First-principles data

TS of the oxidative addition NiCl2(g) + N2H4(g) → Ni(NH2)2Cl2(g), triplet path, step 2 of 2; ωB97X-D3(BJ) (remark: spin-contaminated); magnitude of the imaginary frequency 183 cm-1; total Hirshfeld charge on the first reactant's atoms -0.47 e; net spin population on the first reactant's atoms 1.87
wurtzite AlN (P63mc), Ca on Al's site, charge +1, spin 1, about Cs symmetry, nucleus: Ca with 5 N at 2.16 to 2.85 Å, part of the defect, 2.23 Å from the atom with the most spin; DD-PBE0 on HSE06 geometries; net spin on the atom (in its Voronoi cell) 0.099 electrons
reaction Cu(P(CH3)3)(acac)* → Cu(CH3C(O)CHC(CH2)O)(P(CH3)3)* + H* on Al-terminated θ-CuAl2(001) precovered with 2.7 CH3CH(CH2)CH3 per nm², 1.83 nm² cell, acac: acetylacetonate; rev-vdW-DF2 (remark: this method missed its lab check on clean surfaces' barriers; the surface itself rearranges; a bond is so stretched that an adsorbate may be little more than its pieces; the layer rearranges into a higher form than its reference, and a lower one may exist; an adsorbed state may be short-lived; it may split as it lands; the search may have missed a lower arrangement of the layer); activation barrier from the adsorbed reactant 1.77 eV
[Ce(C5HF6O2)(H2O)6]²⁺ in aqueous solution, square antiprismatic, doublet, ligand bound by 2 carbonyl O; ligand, in any protonation state: hexafluoroacetylacetonate; ωB97M-V/SMD//B3LYP-D4 with no outer waters; intrinsic atomic orbital charge on Ce 1.52 e; intrinsic atomic orbital charge on the hexafluoroacetylacetonate ligand -0.54 e; mean intrinsic atomic orbital charge per water ligand 0.17 e; intrinsic atomic orbital charge on the most positive H 0.432 e; spin population on Ce 1.01
α-Al2O3, Al_{i} center, net spin 0 μB at charge +1 and 1 μB at charge 0, in a metastable form at charge +1; DD-r2SCAN (remark: a lower electronic state was found; from an extrapolated curve; such values missed their lab check); relaxation energy (charge 0, from the geometry of charge +1) 2.62 eV; Huang Rhys factor (charge 0, from the geometry of charge +1) 45
amorphous In2O3 (a-In2O3), O atom (bonded to 4 In at 2.10 to 2.34 Å) (the higher in coupling of 2 such), defect-free, quenched sample 6; r2SCAN with semicore states (remark: such values missed their lab check; a learned potential made the glass); quadrupole coupling C_Q of ¹⁷O 2.12 MHz
α-AlF3(01-12) + 1 AlF3, reaction Al(N2H4)* + N2H4(g) → Al(N2H4)2* at the added Al atom (originally bonded to 5 F), 1.92 nm² cell; rev-vdW-DF2//r2SCAN+rVV10 (remark: not checked against measurements; a state may be metastable); reaction energy of the ligand's uptake -1.80 eV
cubic diamond (C), nearest-neighbor S_{C}–H_{i} pair, charge -1, Cs symmetry, atom: the defect's H, with 1 S as neighbours; DFT-r2SCAN; single-atom (Einstein) wavenumber (stiffest axis, with all other atoms held) 3082 cm-1; single-atom (Einstein) wavenumber (middle axis, with all other atoms held) 1972 cm-1; single-atom (Einstein) wavenumber (softest axis, with all other atoms held) 1658 cm-1
cubic Au (Fm-3m), Cu impurity; optB86b-vdW on r2SCAN geometries (remark: the same calculation in r2SCAN missed its lab check on differences between solutes); equilibrium activation energy of diffusion by vacancies, from its most stable site 1.16 eV
InGaZnO4, recoiling O atom, layered, Ga/Zn-ordered structure, axes b < a < c, bonded to 2 Ga and 2 Zn, 182-atom cell at 0 K, kicked along [1 -0.3 -0.75], 42° from pointing at a bonded neighbour, on a line that passes 0.3 Å from the O atom 2.6 Å ahead, one trajectory after a recoil of 24.8 eV; r2SCAN molecular dynamics (remark: may be off, as a trajectory didn't conserve energy well; may depend on the k-points and the cell's size); potential energy over the perfect crystal's (at 311.69 fs) 12.95 eV; potential energy over the perfect crystal's (at 469.18 fs) 11.13 eV
the reaction SiH4* → SiH3* + H* on Si-terminated tetragonal MoSi2(112) precovered with 3.6 (Cp) per nm², 1.65 nm² cell; optB88-vdW//rev-vdW-DF2 (remark: the same calculation in rev-vdW-DF2 missed its lab check on clean surfaces' barriers; the layer rearranges into a higher form than its reference, and a lower one may exist; the barrier may be too high, as the path starts above the reactants' lowest state; the search may have missed a lower arrangement of the layer); reverse activation barrier from the separately adsorbed products 1.17 eV
Al(CH3)2 on Al/Ir-terminated IrAl(110) with 7.8 preadsorbed Cl atoms/nm², 1.02 nm² cell; r2SCAN+rVV10//rev-vdW-DF2 (remark: the same calculation in rev-vdW-DF2 missed its lab check on clean surfaces); formation energy (against Al(s), CH4(g) and H2(g)) -0.30 eV
clean Ag(111), ordered monolayer of the sulfonic acid C4H10O3S (R-SO3H → RSO3* + ½ H2, R = butyl), 3.97 molecules per nm², 2 per cell; optB88-vdW on rev-vdW-DF2 geometries (remark: this kind of calculation missed its lab check; such changes were mostly too negative; noisy by about 0.05 eV); change in work function on coating 0.07 eV
amorphous In-Ga-Zn-O (In:Ga:Zn = 2:1:2), hydroxyl's O at interstitial H (charge +1); DFT-r2SCAN (remark: such values missed their lab check; a learned potential made the glass; some sites aren't minima in HSE06; some sites include a lasting rearrangement of the glass); size of the quadrupole coupling C_Q of ¹⁷O (mean over 28 sites) 5.15 MHz; size of the quadrupole coupling C_Q of ¹⁷O (lowest of 28 sites) 2.99 MHz; size of the quadrupole coupling C_Q of ¹⁷O (highest of 28 sites) 6.85 MHz; scatter (1σ) of the size of the quadrupole coupling C_Q of ¹⁷O (over 28 sites) 1.04 MHz; size of the quadrupole coupling C_Q of ¹⁷O (mean over the 4 sites where it's bonded to 2 In) 5.95 MHz; size of the quadrupole coupling C_Q of ¹⁷O (mean over the 3 sites where it's bonded to 2 In and 1 Ga) 3.84 MHz
wurtzite ZnO(10-10) face after fluorination to 11.9 F atoms per nm², C atom (bonded to H, O and 2 C) of intact adsorbed iPrOH, coverage 0.75 per nm²; PBEsol ΔSCF on r2SCAN+rVV10 geometries (remark: not checked against measurements; the surface is metastable, as it has a lower form; a bond of the surface opens); core-level C 1s binding-energy shift (relative to C bonded to H, O and 2 C in gaseous iPrOH) 0.82 eV
F interstitial in amorphous In-Ga-Zn-O (In:Ga:Zn = 4:1:1), at a site where it rests at charge -1 as a fluoride ion, with F bonded to Zn at 2.02 Å, Zn at 2.14 Å, In at 2.26 Å, Fermi level at the conduction band minimum, against ½F2; DFT-HSE06 (remark: a learned potential made the glass; not checked against measurements; one site in one model; includes a lasting rearrangement of the glass); formation energy (charge -1) -3.18 eV
cubic W (Pm-3n), A15 structure, in shear on (001) along [110], other stresses relaxed; DFT-r2SCAN (remark: the structure may change to another form before the highest stress; past the first instability in r2SCAN); shortest W-W distance (among the unstrained crystal's neighbours, at the highest stress) 2.51 Å; longest W-W distance (among the unstrained crystal's neighbours, at the highest stress) 3.31 Å
a-In-Zn-O (cation ratio In:Zn = 2:1), Zn atom (bonded to 4 O at 1.92 to 1.99 Å), defect-free, quenched sample 3; r2SCAN with semicore states (remark: such values missed their lab check; a learned potential made the glass); quadrupole coupling C_Q of ⁶⁷Zn -14.4 MHz
dimerized Si(100) (2×1) with a monolayer of F, one on each dimer atom, N atom (bonded to 2 C and Ta, and to Si of the surface) of intact adsorbed Ta(NMe2)5, coverage 0.85 per nm²; r2SCAN on r2SCAN+rVV10 geometries (remark: at best metastable, as a reacted form is lower); Bader charge of N (ground state) -1.44 e; Bader charge of N (with the core hole, counting its charge) -1.29 e; adsorbate's gain of Bader electrons with the core hole (which overstates the charge transfer) 0.22
a single Fe adatom at a close-packed step of Ir(100); transition-state theory on RPBE with r2SCAN+rVV10's prefactor (remark: the same calculation in r2SCAN+rVV10 missed its lab check on barriers); rate per path of descending the step by a hop (25 °C) 2.3e-07 s⁻¹; rate per path of descending the step by a hop (100 °C) 0.0017 s⁻¹; rate per path of descending the step by a hop (250 °C) 44 s⁻¹; rate per path of descending the step by a hop (400 °C) 12000 s⁻¹
P63mc GaN containing 1.2×10²¹ cm⁻³ of Mn_Ga substitutional defects (2.78% of Ga sites), periodic array of neutral dopants, at the undoped r2SCAN lattice, site symmetry 3m, no spin-orbit coupling; DFT-r2SCAN (remark: not checked against measurements); mean energy of the majority-spin Mn d level in the valence band (above the valence band edge) -0.45 eV; bottom of the majority-spin Mn d level in the valence band (above the valence band edge) -0.66 eV; top of the majority-spin Mn d level in the valence band (above the valence band edge) -0.25 eV; filling of the majority-spin Mn d level in the valence band 100 %; share on Mn of the majority-spin Mn d level in the valence band 33 %
zinc blende AlN co-doped with 4.17% Sr and 4.17% Zr on the cation sites, stress-free, one quasi-random Al44Sr2Zr2N48 cell; r2SCAN+rVV10; mean Bader charge of Al 2.49 e; mean Bader charge of Zr 2.27 e; mean Bader charge of Sr 1.38 e; mean Bader charge of N -2.43 e
amorphous In-Ga-Zn oxide (In:Ga:Zn = 1:1:2), metal with a share of the trapped electrons at interstitial H (charge -1; with two electrons trapped on metals); LAK ΔSCF on r2SCAN geometries (remark: not checked against measurements; a learned potential made the glass; without the cell's charged background, about 0.2 eV higher per unit of positive charge; some sites may ionize in a larger cell; some sites aren't minima in HSE06; most sites include a lasting rearrangement of the glass; most sites are probably less stable than at charge +1); core-level Ga 2p binding-energy shift (relative to its element's mean in the defect-free film, mean over 8 sites where that is Ga) -0.62 eV; core-level Ga 2p binding-energy shift (relative to its element's mean in the defect-free film, lowest of 8 sites where that is Ga) -0.75 eV; core-level Ga 2p binding-energy shift (relative to its element's mean in the defect-free film, highest of 8 sites where that is Ga) -0.54 eV
monoclinic ZrO2 (P21/c), Si on Zr's site next to Ta on Zr's site, charge 0, spin 1/2, about C1 symmetry, nucleus: O with 1 Si at 1.69 Å and 2 Zr at 2.13 to 2.18 Å, 1.69 Å from the atom with the most spin; r2SCAN on HSE06 geometries (remark: this charge is never the stable one); quadrupole coupling eQVzz/h of ¹⁷O 2.16 MHz; net spin on the atom (in its Voronoi cell) 0.049 electrons